DFT results

We ran hybrid DFT (HSE06) on Ti on Hf's site next to interstitial N in monoclinic HfO2 (P21/c) (net spin 0 μB at charge -1 and 1 μB at charge -2, in a metastable form at charge -2) (remark: one charge is never the lowest (negative U); such values missed their lab check) and found that its reorganisation energy λ for q = -1, starting at the q = -2 equilibrium geometry is 1.10 eV and its reorganisation energy λ for q = -2, starting at the q = -1 equilibrium geometry is 1.02 eV.